K2AgPbF6 (No. 14) | r2SCAN | plasma frequency 2.14 eV | root-mean-square Fermi velocity 4.12 ×10⁵ m/s | product of electrical resistivity ρ and carrier mean free path λ 44.3 ×10⁻¹⁶ Ω m² | minimum plasma frequency 2.09 eV | maximum Drude plasma frequency 2.19 eV | resistivity × MFP along the best axis 42.6 ×10⁻¹⁶ Ω m²